First-principles data

DFT (r2SCAN) predicts that a Zn atom (bonded to 4 O and 1 H; to 4 O without the defect; 1.77 Å from the defect) at an O vacancy holding one H (charge -1; as H on metal; the missing O was bonded to 2 Ga and 1 Zn; nearest metals Ga at 1.7 Å, Zn at 1.8 Å, Ga at 2.5 Å, Zn at 3.1 Å and Zn at 3.3 Å) in amorphous Ga-Zn oxide (Ga:Zn = 1:5) (remark: such values missed their lab check; a learned potential made the glass; metals trap two of the electrons, and in HSE06 such forms are almost never as stable as charge +1) has a ⁶⁷Zn quadrupole coupling C_Q (eQV_zz/h) of 20.5 MHz and an EFG asymmetry parameter η of 0.60.

RPBE//rev-vdW-DF2 predicts that NH$_{2}$_ads + O_ads → NH_ads + OH_ads on the Si termination of hexagonal MoSi$_{2}$(10$\bar{1}$1) has a transition-state energy relative to the separately adsorbed reactants of 1.11 eV.

r²SCAN+rVV10 on rescaled r²SCAN geometries gives boron trapped by the nickel vacancy in NiSi [Pnma] (B coordinated by 4 Si and 1 Ni, vacancy formation energy included, B from B$_{2}$H$_{6}$ releasing H$_{2}$, removed Ni referenced to elemental Ni) (remark: not checked against measurements) an E$_{sol}$ (no ZPE) of 3.10 eV and a solution energy including r2SCAN zero-point energy of 2.76 eV.

RPBE//rev-vdW-DF2 predicts that the reaction Al(CH$_{3}$)$_{3}$* + TaCl$_{5}$* → Al(CH$_{3}$)$_{3}$Cl* + TaCl$_{4}$* on the Al-terminated Al$_{3}$Ta(110) surface (remark: further bonds break past the saddle) has a transition-state energy relative to the separately adsorbed reactants of 0.79 eV.

r²SCAN ΔSCF on r²SCAN+rVV10 geometries predicts that a surface Al atom (bonded to 3 N, and to N of the adsorbate; 0.1 Å above the adsorbate-free surface's top heavy atom) beside intact adsorbed SiMe3(NMe2) on bare AlN(10-10) (coverage 1.08 per nm²) (remark: its lab check passed, but had no case like this; at best metastable, as a reacted form is lower) has a XPS chemical shift of Al 2p3/2 from the substrate component of 0.41 eV, an Al 2p3/2 initial-state shift vs. the substrate line of 0.32 eV and an Al 2p3/2 core-level shift from the substrate line (final-state part only) of 0.09 eV.

ωB97X-D3(BJ) gives gaseous Bi(OtBu)3⁺ (doublet, cation of: tris(tert-butoxo)bismuth) a shortest centre–ligand Bi–O bond distance of 2.008 Å, a maximum centre-to-ligand Bi–O distance of 2.285 Å, a smallest O–Bi–O bond angle of 88 deg and a largest O–Bi–O bond angle of 95 deg.

LAK with a full core hole on r²SCAN geometries gives an O atom (of a hydroxyl; neighbours Ga at 1.87 Å (which has 4 O), Zn at 2.00 Å (4 O); H at 0.989 Å; 0.99 Å from the defect) at interstitial H (charge +1; as a hydroxyl; nearest metals Ga at 2.3 Å, Zn at 2.4 Å, Zn at 2.5 Å, Ga at 2.6 Å and Zn at 3.2 Å) in amorphous phase of InGaZnO$_{4}$ (3 K/ps quench) (1 eV broadening, energies calibrated against the measured ZnO peak) (remark: not checked against measurements; a learned potential made the glass) an O K-edge absorption intensity at the top of peak 1 of 3 (as a cross section) of 1.17 Mb, a cross section at the 2nd of 3 maxima in the O K-edge NEXAFS of 1.17 Mb and an oxygen K-edge X-ray absorption cross section at peak 3 of 3 of 0.41 Mb.

r²SCAN+rVV10//rev-vdW-DF2 gives CH$_{3}$ on Al/Ni-terminated NiAl(110) with preadsorbed Cp (2.4 nm⁻²) (A = 1.64 nm²) (remark: the same calculation in rev-vdW-DF2 missed its lab check on clean surfaces; the search may have missed a lower arrangement of the layer; the clean surface's cell may differ in width) a change in adsorption energy relative to the clean surface (positive = weaker binding) of 0.17 eV.

transition-state theory on rev-vdW-DF2//r²SCAN+rVV10 predicts that the reaction HfCp(OMe)3 → Hf(OMe)3* + C5H5* (HfCp(OMe)3 = (cyclopentadienyl)trimethoxohafnium) on bare Cu(111) (0.88 nm² cell, gas at 10 Pa) (remark: this method missed its lab check on sticking probabilities; crowded by its periodic images; the product can fall back, so it assumes a further step that takes 1 s; with estimated vibrations) has a log₁₀ of the net reaction rate per surface site (s⁻¹) at 150 °C, side reactions ignored of -3.8, a log₁₀ of the net reaction rate per surface site (s⁻¹) at 250 °C, side reactions ignored of -5.9, a log₁₀ of the net reaction rate per surface site (s⁻¹) at 350 °C, side reactions ignored of -7.6 and a log₁₀ of the net reaction rate per surface site (s⁻¹) at 450 °C, side reactions ignored of -8.8.

DD-r²SCAN predicts that the F$_\text{O}$–V$_\text{O}$ center in alpha-quartz SiO$_{2}$ [P3$_{2}$21] (most stable geometry for each charge state) (remark: not checked against measurements) has a trap level E$_{t}$ − E$_{v}$ (+1/0) of 6.75 eV, a d(E$_{T}$ − E$_{V}$)/dp, +1/0 level of 94 meV/GPa and a rate of change with pressure of E$_{C}$ − E$_{T}$ for the (+1/0) level of 35 meV/GPa.

PBEsol ΔSCF on HSE06 geometries predicts that an O atom (bonded to 2 Zn at 1.94 to 2.00 Å and 2 In at 2.21 to 2.25 Å; 1.4 Å into the amorphous InGaZn4O7 from the interface) in a stack of all-amorphous Al$_{2}$O$_{3}$-on-InGaZn$_{4}$O$_{7}$ stack (remark: atoms' shifts narrowly missed their lab check; one small model of the interface) has an O 1s BE shift (reference: mean peak position inside the amorphous InGaZn$_{4}$O$_{7}$ film) of 0.24 eV, an initial-state O 1s CLS (vs. a-InGaZn$_{4}$O$_{7}$ interior average) of 0.21 eV and a total minus initial-state O 1s core-level shift (both relative to the mean line inside the amorphous InGaZn$_{4}$O$_{7}$) of 0.03 eV.

harmonic transition-state theory on r²SCAN+rVV10//rev-vdW-DF2 predicts that cyclo[C(CH$_{2}$)CCCCHCH]* + O* → cyclo[C(CH)CCCCHCH]* + OH* on Ru(10$\bar{1}$5) (remark: the same calculation in rev-vdW-DF2 missed its lab check on barriers) has a base-10 logarithm of the per-site forward rate constant in s⁻¹ at 200 °C and unit coverages of -2.7, a base-10 logarithm of the per-site forward rate constant in s⁻¹ at 300 °C and unit coverages of 0.1, a base-10 logarithm of the per-site forward rate constant in s⁻¹ at 400 °C and unit coverages of 2.0 and a log₁₀(k_−1/s⁻¹), reverse step, per site with θ = 1 for each reacting adsorbate, T = 300 °C of 3.6.

r²SCAN-D4/SMD//B3LYP-D4 gives the oxidation by aqueous H$_{2}$O$_{2}$ of the Si-Si bond at a (100)-like Si(OH)$_{2}$-Si edge site of the H-terminated Si10 cage model of silicon (1 M etchant, +3 explicit H2O, multi-step oxidation) (remark: this method missed its lab check) a Gibbs energy change ΔG for forming the prereaction complex from the separated reactants at 25 °C of 14.5 kJ/mol, a free energy ΔG of the reaction intermediate referenced to infinitely separated reactants (adduct, 25 °C) of 53.5 kJ/mol, a ΔG(isolated reactants → TS2) at 25 °C (Si-O formation, Si-Si and O-O cleavage and 2 H transfers in TS2) of 43.7 kJ/mol and a product-complex free energy at 25 °C, referenced to the free reactants of -496.9 kJ/mol.

rev-vdW-DF2 with HSE06 band edges predicts that In on Hf's site in HfZrO4 [P-1] (an ordered alloy, with the pure elements as reservoirs) (remark: not checked against measurements) has a formation energy for E$_{F}$ in the middle of the band gap of 6.34 eV and a favored charge state for the Fermi level at the gap center of -1 e.

DFT-PBEsol gives the band of the Si-H stretch of SiH bonded to three Ge (mixed with the Si-H stretch of SiH bonded to two Ge and Si; one mode per cell) at the reacting site before the step Si-H* + Hf(NMe2)4 → Si-Hf(NMe2)3* + HNMe2 on Si0.5Ge0.5(100)-(2×1), with one H on each dimer atom (1.2 nm² cell) (remark: not checked against measurements; one random arrangement of the alloy) an IR intensity per cell with the field normal to the surface of 0.1 km/mol.

one-shot HSE06 on r²SCAN+rVV10 orbitals and geometries predicts that an unsupported ultrathin film of rutile-phase SnO$_{2}$ (P42/mnm) consisting of 8 cation planes parallel to (001) (clean surface) (remark: this method missed its lab check; the k-mesh can miss a band edge) has an IE from the bulk valence band edge (two-face mean) of 7.56 eV.

B2GP-PLYP-D3(BJ)//ωB97X-D3(BJ) predicts that the gas-phase ion-pair formation e⁻ + BF3(NCMe) → BF2(NCMe)⁺ + F⁻ + e⁻ (NCMe: acetonitrile) (remark: not checked against measurements) has a 0 K thermochemical threshold energy of 8.91 eV.

scalar-relativistic r²SCAN predicts that an isolated system of one neutral yttrium atom and one neutral lanthanum atom (interaction energy as a fraction of the bare internuclear repulsion, lowest state identified) (remark: not checked against measurements) has an interatomic screening function at 0.8 Å separation of 0.0155, an interatomic screening function at 0.9 Å separation of 0.0112 and an interatomic screening function at 1 Å separation of 0.00828.

rev-vdW-DF2 predicts that Ta(NH)I$_{2}$ on N-terminated ε-TaN(10$\bar{1}$1) (remark: this method missed its lab check) has an energy of formation from Ta(s), HI(g), NH$_{3}$(g) and H$_{2}$(g) of -5.85 eV.

a collision-limit estimate on r²SCAN-D4//PBE0-D3(BJ) predicts that the gas-phase reaction AlH3(NH3) → AlH3 + NH3 (remark: not checked against measurements) has a common logarithm of an upper bound on the high-pressure-limit rate constant in s⁻¹ at 200 °C of 3.6, a common logarithm of an upper bound on the high-pressure-limit rate constant in s⁻¹ at 300 °C of 5.9 and a common logarithm of an upper bound on the high-pressure-limit rate constant in s⁻¹ at 400 °C of 7.4.

ωB97M-V/SMD//B3LYP-D4 with 12 explicit outer waters plus a DLPNO-CCSD(T) correction found without them gives the formation of [Hf(SO$_{3}$)(OH)$_{2}$(H$_{2}$O)$_{3}$] from [Hf(OH)$_{4}$(H$_{2}$O)$_{2}$], HSO$_{3}$⁻ and H⁺ in aqueous solution with release of H$_{2}$O (ligand, in any protonation state: sulfite) (remark: not checked against measurements, and ωB97M-V/SMD's mean absolute error on binding constants is 1.8 log units) a logarithm of the equilibrium constant (log_10 K) at 25 °C of 10.4.

DFT (r2SCAN) gives an In atom (bonded to 5 O; to 6 O without the defect; 2.39 Å from the defect) at an O vacancy holding two H (charge +2; as one H on metal and a hydroxyl; the missing O was bonded to 1 In and 2 Ga; nearest metals Ga at 1.8 Å, Ga at 1.9 Å, In at 2.4 Å, Ga at 3.4 Å and In at 3.8 Å) in amorphous In-Ga-O with In:Ga = 1:1 (remark: such values missed their lab check, which had only other elements; a learned potential made the glass) a C_Q(¹¹⁵In) of 291 MHz and an EFG asymmetry parameter η of 0.39.

hybrid DFT (HSE06) predicts that the Ge$_\text{Ga}$–V$_\text{Ga}$ center in wurtzite GaN (charge 0, spin 1, about C1 symmetry, nucleus: N with 3 Ga at 1.92 to 1.93 Å, with the most spin) has a N$_{p}$↑ − N$_{p}$↓ in the atom's PAW sphere of 0.540 electrons.

optB88-vdW//rev-vdW-DF2 gives AlHI* → AlI* + H* on Mo(110) (remark: this method puts whole depositions too far uphill; an adsorbate has partly split) an energy of reaction with all species adsorbed separately of -0.23 eV.